First-principles data

the isolated neutral Rb–Cd diatomic system (minimum-energy electronic state among those found) was studied in scalar-relativistic r²SCAN, where its energy of the next electron configuration found above the lowest (2 Å apart) equals 0.29 eV, its energy of the next electron configuration found above the lowest (2.2 Å apart) equals 0.16 eV, its energy of the next electron configuration found above the lowest (2.4 Å apart) equals 0.03 eV, its energy of the next electron configuration found above the lowest (2.6 Å apart) equals 0.10 eV, its energy of the next electron configuration found above the lowest (2.8 Å apart) equals 0.25 eV and its energy of the next electron configuration found above the lowest (3 Å apart) equals 0.39 eV.
the isolated neutral C–Cu diatomic system (minimum-energy electronic state among those found) was studied in scalar-relativistic r²SCAN, where its energy of the next electron configuration found above the lowest (0.45 Å apart) equals 0.03 eV, its energy of the next electron configuration found above the lowest (1.1 Å apart) equals 0.86 eV, its energy of the next electron configuration found above the lowest (1.2 Å apart) equals 0.64 eV, its energy of the next electron configuration found above the lowest (1.3 Å apart) equals 0.44 eV, its energy of the next electron configuration found above the lowest (1.4 Å apart) equals 0.29 eV and its energy of the next electron configuration found above the lowest (1.5 Å apart) equals 0.17 eV.
Within scalar-relativistic r²SCAN, an isolated pair of neutral Cu and Zr atoms (lowest electronic state found) is found to have an energy of the next electron configuration found above the lowest (2.2 Å apart) of 0.02 eV.
Within scalar-relativistic r²SCAN, an isolated pair of neutral Na and Ti atoms (lowest electronic state found) is found to have an energy of the next electron configuration found above the lowest (1.1 Å apart) of 0.61 eV, an energy of the next electron configuration found above the lowest (1.2 Å apart) of 0.05 eV, an energy of the next electron configuration found above the lowest (1.3 Å apart) of 0.38 eV, an energy of the next electron configuration found above the lowest (1.4 Å apart) of 0.66 eV, an energy of the next electron configuration found above the lowest (1.5 Å apart) of 0.80 eV and an energy of the next electron configuration found above the lowest (1.6 Å apart) of 0.82 eV.